Calculated properties

According to GGA-PBEsol, Ti5Ni6Cu (Immm) has a density of states within about 0.4 eV of the Fermi level of 1.025 states/eV per atom. At the rev-vdW-DF2 level, VW2Si6 (Immm) (at 16 GPa) shows a theoretical band gap of 0.00 eV. At the PET-OMat-S (machine-learned potential) level, TiFeSi2 (Fm-3m) shows a formation energy of -0.20 eV per atom. At the r2SCAN meta-GGA level, TaNb6WC4 (P3m1) shows a density of states within about 0.4 eV of the Fermi level of 0.382 states/eV per atom. At the PET-MAD-S 1.6 (machine-learned potential) level, Tl2Te5 (C2/m) shows a formation energy of -0.19 eV per atom. At the r2SCAN meta-GGA level, HfAuGa (P-62m) shows a density of states within about 0.2 eV of the Fermi level of 0.526 states/eV per atom. At the HISS level, NpB12 (Fm-3m) shows a theoretical band gap of 0.00 eV. According to rVV10, C18H12N6NiS4 (P-1) (at 1 GPa) (remark: without LO-TO splitting) has a highest zone-center phonon frequency of 3280 cm⁻¹. At the vdW-DF-C09 level, Rb3NbO4 (I-42m) (+3% biaxial strain parallel to (100)) shows a hole mass (harmonic mean over directions) of 3.572 m_e, an energy relative to the unstrained cell of 4.232 meV/atom and a mean in-plane stress, positive in tension of 0.936 GPa. At the rev-vdW-DF2 level, Nb2MoS2Se4 (P3m1) (+2.4% uniaxial strain along [11-20], other dimensions held) shows a density of states within about 0.2 eV of the Fermi level of 0.621 states/eV per atom, an energy relative to the unstrained cell of 5.291 meV/atom and a uniaxial stress, positive in tension of 3.488 GPa. At the GGA-PBEsol level, TiSe (Pnma) shows a reflectance at 589 nm of 47.85 %, a refractive index at 589 nm of 2.968, an extinction coefficient at 589 nm of 2.650, a refractive index at 193 nm of 1.939 and an extinction coefficient at 193 nm of 2.416. At the LAK level, Cu2ZnSnS4 (Ama2) shows a density of states within about 0.4 eV of the Fermi level of 0.272 states/eV per atom.